Calculated properties

DFT-r2SCAN run on Σ37 (610)[001] symmetric tilt grain boundary in CsCl-type RhAl (remark: not checked against measurements) finished: work of separation (W_sep) = 3.86 J m-2
r2SCAN+rVV10 run on β-phase Si3N4(0001) covered by 6.0 OH and 6.0 NH per nm², reaction MoF6 → MoF5* + F* (opening one of the surface's Si-N bonds), 1.50 nm² surface unit cell (remark: not checked against measurements; other bonds change too; the slab has a lower form) finished: ΔE_r for forming the adsorbed products from the non-interacting reactants = 0.74 eV